DFT results

Within rev-vdW-DF2, the band of the O-H stretch of OH bonded to Si (one mode per cell) at the reacting site after the step O-SiMe3* + SiH2Cl2 → O-SiH2Cl* + SiMe3Cl (earlier: SiMe3(NMe2) binds at O-H and loses NMe2 as HNMe2) on OH-terminated α-cristobalite SiO2(101) with 4.9 single Si-OH groups per nm² (cell area 1.6 nm²) (remark: such values missed their lab check in r2SCAN+rVV10; the product may have lower forms) is found to have a harmonic wavenumber of 3705 cm-1.